DFT results

Within evGW0 from r2SCAN, SbF<sub>3</sub> (antimony trifluoride) (Ama2) is found to have a smallest direct gap from eigenvalue self-consistent GW0 of 8.36 eV.
the magnesium tin oxide MgSn<sub>2</sub>O<sub>5</sub> (Cmcm) was studied in evGW0 from r2SCAN, where its smallest direct gap from eigenvalue self-consistent GW0 equals 4.80 eV.
the scandium gallium oxide ScGaO<sub>3</sub> (Pm-3m) was studied in evGW0 from r2SCAN, where its smallest direct gap from eigenvalue self-consistent GW0 equals 4.23 eV.